| Compound | Symmetry | Case | Method | Remark | Gallium-69 contact hyperfine constant [MHz] | Anisotropic part (A∥ − a_iso)/2 of the ⁶⁹Ga hyperfine interaction [MHz] |
|---|---|---|---|---|---|---|
| wurtzite GaN | P63mc, #186 | fluorine replacing nitrogen (FN), charge +1, spin 1/2, about Cs symmetry, nucleus: Ga with 4 N at 1.94 to 1.95 Å, 3.13 Å from the atom with the most spin, mean of 2 alike | hybrid DFT (HSE06) | this charge is never the stable one; the isotropic part lacks core polarization | 66.0 | 2.98 |
| β-Ga2O3 | - | fluorine–vacancy complex (FO–VGa), charge 0, spin 1, on the Ga site with 4 O at a mean 1.84 Å and the O site with 3 Ga at a mean 1.91 Å, about C1 symmetry, nucleus: Ga with 6 O at 1.89 to 2.03 Å, part of the defect, 3.69 Å from the atom with the most spin | PBEsol on HSE06 geometries | the isotropic part lacks core polarization | -34.7 | -0.34 |
| ZnGaInO4 | P2/m, #10 | hafnium–oxygen complex (Hf_In–O_i), Ga and Zn ordered in rows, charge 0, spin 1/2, on the In site with 6 O at a mean 2.19 Å, about Cs symmetry, nucleus: Ga with 5 O at 1.87 to 2.16 Å, 4.45 Å from the atom with the most spin, mean of 2 alike | PBEsol on HSE06 geometries | this charge is never the stable one; the isotropic part lacks core polarization | -0.73 | 0.27 |